Computed values

r2SCAN with semicore states gives a Ga atom (bonded to 4 O at 1.83 to 1.86 Å) (the higher in coupling of 2 such) in non-crystalline InGaZnO4 (defect-free quenched configuration #1) (remark: such values missed their lab check; a learned potential made the glass) a C_Q(⁷¹Ga) of 9.6 MHz.

RPBE//r2SCAN+rVV10 predicts that the etch step (*Ge)(*Si)GeCl2 + HCl(g) → (*Si)GeCl3 + *GeH (HCl breaking the Ge-Ge back bond; once the site has reacted with 1 Cl2) on Si0.5Ge0.5(100)-(2×1):Cl (one Cl per dimer atom) (at the Ge that starts bonded to Cl at 2.18, Cl at 2.27, Si at 2.44 and Ge at 2.52 Å, whose 2.52 Å bond breaks, 1.22 nm² cell) (remark: r2SCAN+rVV10 missed its lab check on barriers; includes the strain of a crowded layer; one random arrangement of the alloy) has an E(TS) − E(adsorbed reactants) of 1.72 eV, a barrier height relative to the separated reactants of 1.79 eV, a ΔE‡_rev of 1.29 eV and an E_a,overall (largest value of later-state energy minus earlier-state energy) of 1.79 eV.

ωB97M-V//ωB97X-D3(BJ) gives the gas-phase dissociation nHexNH2⁺ → CH3CH2CH2CH2CH2CHNH2 + H⁺ (parent molecule: hexylamine) (remark: not checked against measurements) an energy of dissociation at 0 K of 8.80 eV.

B3LYP-D4/C-PCM gives the intermediate in the aqueous cleavage of the Si-O bond of Si(OH)3-OSi(OH)3 (a cluster model of SiO2) by water (helped by H2PO4⁻) (3 further explicit waters, etchant at 1 mol/L, associative path; at this point: adduct) a Si–O_LG distance (LG: leaving group) of 1.805 Å.

r2SCAN-D4//ωB97X-D3(BJ) gives the gas-phase dissociation BMe2(NMe2) → BMe2 + NMe2 (remark: not checked against measurements) a dissociation energy at 0 K of 4.87 eV.

r2SCAN+rVV10 gives the reaction Mo(NtBu)2(NMe2)2 → C12H29MoN4* + H* (by C-H scission; Mo(NtBu)2(NMe2)2 = bis(tert-butylimido)bis(dimethylamido)molybdenum) on bare Pt(111) slab (simulation cell cross-section 1.07 nm²) (remark: this method missed its lab check on barriers; its electronic state is in doubt) an E_TS − E_IS, with the adsorbed state as initial state (IS) of 0.70 eV and a TS energy relative to separated reactants of -3.15 eV.

r2SCAN with HSE06 band edges predicts that an interstitial zinc atom (Zn_i) in hexagonal GaN (best-case growth conditions for incorporation, μ_Zn = 0 eV with the elemental standard state as zero) (remark: a lower state may be missing; not checked against measurements) has an E_form at the VBM (q = +2) of 1.00 eV, an E_form at the VBM (q = 0) of 7.16 eV and a ΔH_f (E_F = E_VBM + E_g/2) of 4.21 eV.

transition-state theory on HSE06-D3(BJ)//r2SCAN+rVV10 gives the ligand transfer F* + AlCl(CH3)2 → CH3* + AlFCl(CH3), which hands CH3 to a top Ga atom (originally bonded to 3 F and 2 O; already with 1 CH3 in place of as many F) on fluorinated β-Ga2O3(010), θ(F) = 11.6 nm⁻² (1.37 nm^2 surface supercell) (remark: r2SCAN+rVV10 missed its lab check on barriers; a higher saddle may lie on the way; a lower path may exist; the barrier may be largely the molecule's release from another site; the surface is metastable, as it has a lower form) a lg(k/s⁻¹) at 150 °C, reactant already adsorbed of -10.1, a lg(k/s⁻¹) at 250 °C, reactant already adsorbed of -5.9 and a lg(k/s⁻¹) at 350 °C, reactant already adsorbed of -3.0.

DD-r2SCAN gives copper at a substitutional site (Cu_Ge) in diamond-cubic Ge in Fd-3m, no. 227 (μ_tot(q = -1) = 2 μB, μ_tot(q = -2) = 1 μB) (remark: the spin is unsure; depends on the cell's size) a (−1/−2) double acceptor level above the valence band of 0.36 eV and a (−1/−2) double acceptor level below the conduction band of 0.34 eV. Measurements on Ge (Fd-3m) find a defect level above the valence band of 0.33 eV (for Cu, acceptor, second of three levels) and a defect level below the conduction band of 0.26 eV (for Cu, substitutional acceptor, 2-/3-, Hall vs temperature).

HSE06 predicts that an N atom (bonded to 2 Si at 1.62 to 1.65 Å with an angle of 140°; 3.2 Å from the defect's centre; 2.5 Å into the amorphous Si3N4 from the interface) at a Si dangling bond (backed by two N and one O) (charge -1; 0.2 Å into the amorphous Si3N4 from the interface) in a stack of SiO2-covered Si3N4 (remark: one small model of the interface) has a ground-state N partial charge from intrinsic atomic orbitals of -1.17 e.

B3LYP-D4/C-PCM gives the aqueous scission of the gallium–oxygen bond in GaF2(H2O)-OGa(OH)2(H2O) (a molecular model for Ga2O3) by HF in the presence of H3O⁺ (explicit solvation by 3 extra waters, 1 molar etchant in preassociated form, bond from metal to entering group formed first) (remark: this method missed its lab check; the metal has fewer neighbors than in many solids, so may react far more easily than its film; the metal may hold too few waters; ωB97M-V's barriers on metals are below measured ones; forms with a further bridge, which can be much lower, were left out) a free energy rise between the two structures that determine the ωB97M-V barrier (25 °C) of 37.7 kJ mol⁻¹.

HISS + one-dimensional multiphonon theory with HSE06 coupling gives S on N's site in β-Si3N4 in P63/m (on the N site with 3 Si neighbours at a mean 1.73 Å, net spin 0 μB at charge +1 and 1 μB at charge 0) (remark: one charge is never the lowest (negative U); one vibration describes it poorly; such values missed their lab check badly, and real capture can be far faster) a direct nonradiative multiphonon hole capture cross section at T = 300 K, initial charge state 0 of 3.4e-23 cm².

PBEsol + Boltzmann transport with a constant mean free path predicts that RhGe4 in P3121, no. 152 (r2SCAN-optimized geometry) (remark: the same calculation in r2SCAN missed its lab check; so anisotropic that a polycrystal's value can lie far from the mean) has a normal Hall coefficient at 295 K (low field along a, negative for n-type conduction) of 7.01 ×10⁻¹⁰ m³/C, a low-field ordinary Hall coefficient R_H at 295 K for B ∥ c of 20.7 ×10⁻¹⁰ m³/C and an ordinary Hall coefficient R_0 in the weak-field limit at 295 K, averaged over directions (negative for electron-like carriers) of 11.6 ×10⁻¹⁰ m³/C.

PBE0-D3(BJ)/SMD//B3LYP-D4 predicts that HF attack on cyclic SiF2O(SiH2O) (a molecular model of strained SiO2) in aqueous solution with cleavage of the Si–O bond at SiF2-O (associative pathway, second alternative to the lowest one located, 3 additional explicit waters, etchant concentration 1 mol/L) (remark: this method missed its lab check; rough, as a constrained structure stands in for a saddle) has a largest free energy barrier at 25 °C measured from the reactants or any preceding minimum of 45.6 kJ mol⁻¹.

scalar-relativistic r2SCAN gives an isolated pair of neutral Te and Re atoms (lowest electronic state found, head-on collision, by centre-of-mass energy) (remark: not checked against measurements; lacks spin-orbit coupling, which matters here) a r_min(E = 1 eV) of 1.983 Å, a r_min(E = 3 eV) of 1.909 Å, a r_min(E = 10 eV) of 1.751 Å, a r_min(E = 30 eV) of 1.541 Å, a r_min(E = 100 eV) of 1.263 Å and a r_min(E = 300 eV) of 1.005 Å.

r2SCAN on r2SCAN+rVV10 geometries predicts that a free-standing (10-10) film of 8 cation layers cut from α (corundum, R-3c) Al2O3 (indexed on a 4.8 × 4.8 × 13.0 Å cell, 2×1 cell, bare, doped with 1 Y for Al per 123 Å² cell, dopants in the second cation layer) (remark: the same calculation in r2SCAN+rVV10 missed its lab check) has an yttrium segregation energy with respect to the slab center (negative values favor segregation) of -2.770 eV per Y.